Computed values

Interstitial Na next to Al incorporated on the Si sublattice (Na_i–Al_Si) in low quartz (SiO2) (charge 0, C1 symmetry) was studied in RPBE at r²SCAN's lattice, where its mean distance from Al to 4 O neighbours (for the defect's Al) equals 1.751 Å.
Within DFT (r2SCAN), an O atom (neighbours Ga at 1.90 Å (which has 5 O), Ga at 2.00 Å (5 O), In at 2.16 Å (4 O); 3.54 Å from the defect) at an O vacancy holding one H (charge 0; as H on metal; the missing O was bonded to 2 In and 1 Ga; nearest metals In at 2.0 Å, Zn at 2.2 Å, Zn at 2.6 Å, Zn at 2.7 Å and Ga at 2.9 Å) in a-InGaZnO4 (cooling rate 270 K/ps) (remark: not checked against measurements; a learned potential made the glass; it may ionize in a larger cell) is found to have an isotropic ¹⁷O hyperfine coupling of -65.3 MHz, a principal ¹⁷O hyperfine value (smallest in size) of -54.4 MHz, a principal ¹⁷O hyperfine value (middle in size) of -54.8 MHz and a principal ¹⁷O hyperfine value (largest in size) of -86.6 MHz.
a rearranged, initially bare m-HfO2(001) slab with O replaced at an areal density of 5.7 nm⁻² by 2 F per O (1.05 nm² cell) was studied in r²SCAN+rVV10, where its mean Bader charge before the modification (surface Hf bonded to 2 F of the added atoms) equals 2.64 e, its mean Bader charge after the modification (surface Hf bonded to 2 F of the added atoms) equals 2.74 e, its mean length of the intact back bonds to O before the modification (surface Hf bonded to 2 F of the added atoms) equals 2.123 Å and its mean length of the intact back bonds to O after the modification (surface Hf bonded to 2 F of the added atoms) equals 2.106 Å.